{"formula": "W7Ta", "sg": "C2/m", "xc": "SevenNet-0 (machine-learned potential)", "E_f [eV per atom]": -0.13}
{"formula": "TiCoPtCu", "sg": "Pmmm", "xc": "GGA-PBE", "E_f [eV per atom]": -0.46}
{"formula": "AuCuSnBi", "sg": "P3m1, #156", "xc": "GGA-PBE", "E_f [eV per atom]": -0.05}
{"formula": "Cu2PbGeSe4", "sg": "I-4, #82", "xc": "GGA-PBE", "E_f [eV per atom]": -0.22}
{"formula": "Hf4Co7Ge6", "sg": "Im-3m, #229", "xc": "MACE-MPA-0 (machine-learned potential)", "E_f [eV per atom]": -0.59}
{"formula": "GeGa2Te4", "sg": "I-4m2, #119", "xc": "WC", "remark": "doubtful: it includes the strain energy of another functional's geometry", "E_f [eV per atom]": -0.08}
{"formula": "SnCdO2", "sg": "Aem2", "xc": "LDA", "remark": "doubtful: it includes the strain energy of another functional's geometry", "E_f [eV per atom]": -1.12}
{"formula": "MgAg4Sb2", "sg": "R-3m, #166", "xc": "vdW-DF-C09", "remark": "doubtful: it includes the strain energy of another functional's geometry", "E_f [eV per atom]": -0.02}
{"formula": "ordered Ta0.75Nb0.25S2", "sg": "Pmm2, #25", "xc": "optB88-vdW", "remark": "doubtful: it includes the strain energy of another functional's geometry", "E_f [eV per atom]": -1.29}
{"formula": "Sc2BiAlO6", "sg": "R3, #146", "xc": "LDA", "E_f [eV per atom]": -3.17}
{"formula": "Ta2NbN3", "sg": "P3", "xc": "LAK", "remark": "doubtful: it includes the strain energy of another functional's geometry", "E_f [eV per atom]": -1.29}
{"formula": "Ti4Al2CN", "sg": "P-3m1, #164", "xc": "vdW-DF-C09", "remark": "doubtful: it includes the strain energy of another functional's geometry", "E_f [eV per atom]": -1.13}
{"formula": "Ga2Al2N3Sb", "sg": "Pm, #6", "xc": "GGA-PBEsol", "E_f [eV per atom]": -0.34}
{"formula": "ordered CuIn0.5Ga0.5O2", "sg": "P2/m, #10", "xc": "revTPSS", "remark": "doubtful: it includes the strain energy of another functional's geometry", "E_f [eV per atom]": -1.15}
{"formula": "HfMoO5", "sg": "I4mm, #107", "xc": "optB88-vdW", "E_f [eV per atom]": -2.66}
{"formula": "MgZnSe2", "sg": "P3m1", "case": "P3m1 order with 12% unlike pairs", "xc": "LDA", "remark": "doubtful: it includes the strain energy of another functional's geometry", "E_f [eV per atom]": -0.92}